First-principles data

ωB97M-V/SMD//B3LYP-D4 predicts that the aqueous cleavage of the Si-O bond of Si(CH3)2-O in the ring Si(CH3)2O(SiH2O) (a cluster model of a low-k organosilicate) by F⁻ (3 further explicit waters, etchant at 1 mol/L, associative path) (remark: this method missed its lab check) has a TS1 electronic energy relative to the free reactants (Si-F bond forms) of -24.9 kJ mol⁻¹, a ΔE_elec of the intermediate (adduct) vs. separated reactants of -65.2 kJ mol⁻¹, an electronic energy of TS2 (Si-O bond cleavage) relative to the separated reactants of -59.7 kJ mol⁻¹ and a ΔE_elec of the product complex vs. separated reactants of -114.8 kJ mol⁻¹.
ωB97M-V/SMD//B3LYP-D4 gives Ge-Ge bond oxidation by ClO⁻ in water (Ge cluster model GeH(OH)₂-GeH₃) (3 further explicit waters, etchant at 1 mol/L, multistep oxidation) (remark: this method missed its lab check; no saddle was found, so a constrained structure stands in for it) a TS1 electronic energy relative to the free reactants (Ge-O bond forms) of -34.3 kJ mol⁻¹.
ωB97M-V/SMD//B3LYP-D4 predicts that the In(OH)₂(H₂O)-SbH₂ + Br₂ reaction in water (In–Sb bond oxidation, cluster model of InSb) (3 further explicit waters, etchant at 1 mol/L, multistep oxidation) (remark: this method missed its lab check; no saddle was found, so a constrained structure stands in for it; includes the metal's uptake of water; the metal may hold too few waters) has an electronic energy of the first transition state relative to the separated reactants (Sb-Br forms and Br-Br breaks) of -59.7 kJ/mol and an electronic energy of TS2 (Sb–O bond formation) relative to separated reactants of -263.1 kJ mol⁻¹.
ωB97M-V/SMD//B3LYP-D4 gives the aqueous cleavage of the Si-H bond of SiF3-H by HF2⁻ with NH4⁺ (3 further explicit waters, etchant at 1 mol/L, its parts already together, associative path) (remark: this method missed its lab check; no saddle was found, so a constrained structure stands in for it) an electronic energy of TS1 (Si–O bond formation and H transfer) relative to the separated reactants of -17.4 kJ mol⁻¹.
ωB97M-V/SMD//B3LYP-D4 predicts that the aqueous oxidation of the Ge-Ge bond of Ge(OGeH3)(GeH3)2-GeH3 (a cluster model of germanium under its native oxide) by HO2⁻ (3 further explicit waters, etchant at 1 mol/L, multistep oxidation) (remark: this method missed its lab check; no saddle was found, so a constrained structure stands in for it) has a TS1 electronic energy relative to the free reactants (Ge-O bond forms) of -31.9 kJ mol⁻¹.
ωB97M-V/SMD//B3LYP-D4 gives Ti-O bond scission in Ti(OH)₃-OSi(OH)₃ (Ti silicate cluster model) by H₂O₂ in water without O-O bond cleavage (3 further explicit waters, etchant at 1 mol/L, a path on which the metal first binds the new group) (remark: this method missed its lab check; includes the metal's uptake of water; the metal may hold too few waters; forms with a further bridge, which can be much lower, were left out) a TS1 electronic energy relative to the free reactants (Ti-O bond forms) of -60.7 kJ mol⁻¹, a ΔE_elec of Int1 (incoming non-aqua ligand coordinated to the metal, bond not yet cleaved) relative to infinitely separated reactants of -70.5 kJ mol⁻¹, a second-step (H transfer) transition-state electronic energy relative to the reactants at infinite separation of -47.1 kJ mol⁻¹, an IM2 electronic energy vs. isolated reactants (non-water ligand added to metal, target bond unbroken) of -87.1 kJ mol⁻¹ and a ΔE(TS3, H transfer) relative to isolated reactants of -68.8 kJ mol⁻¹.